DFT results

Compound	Space group	System	Method	Remark	DOS near EF (about ±0.4 eV) [states/eV per atom]
Sn2TiS3Se3	P3m1, No. 156	bismuth-for-tin substitution (Bi(Sn)) (next to 3 S and 3 Se), 25% Bi-doped	DFT (r2SCAN)	-	0.182
Al5Ti2	R-3m, No. 166	-	TPSS	-	0.642
Ti3TaSi3Ge	Pmm2, No. 25	neutral silicon antisite on the titanium site (Si(Ti)) (site 3 of 3), 32-atom simulation cell	r2SCAN+SOC	-	0.497
Mg3AuAg2Y3	Amm2, No. 38	-	DFT (PBEsol)	-	0.857
SnKO3	P4mm, No. 99	lead-for-tin substitution (Pb(Sn)), 25% Pb-doped	r2SCAN+D3(BJ)	doubtful	0.738
niobium carbide	I4/mmm, No. 139	tantalum-for-niobium substitution (Ta(Nb)), -0.8% (001) epitaxial strain, dopant fraction 1/16	rev-vdW-DF2	-	0.350
LaB12Pb	P4/mmm, No. 123	neutral vacancy on the boron sublattice (V(B)) (site 1 of 3), 28-atom simulation cell	DFT (PBEsol)	-	0.155
TlLi3Te2Se	P4/mmm, No. 123	-	WC	-	0.330
Nb5Hf3N8	Pmm2, No. 25	neutral vacancy on the nitrogen sublattice (V(N)) (site 1 of 4), 32-atom simulation cell	DFT (r2SCAN)	-	0.314
Pt4Ni4Ge3Si5	Pm	Cu substituting for Ni (next to 4 Pt and 6 Si), 1 in 8	DFT (r2SCAN)	-	0.277
InMg2	P-62m, No. 189	gold-for-magnesium substitution (Au(Mg)) (12-fold site), 8.33% Au-doped	DFT (PBEsol)	-	0.387
CuBi	P63/mmc, No. 194	neutral bismuth antisite on the copper site (Bi(Cu)), 32-atom simulation cell	DFT (PBEsol)	-	0.427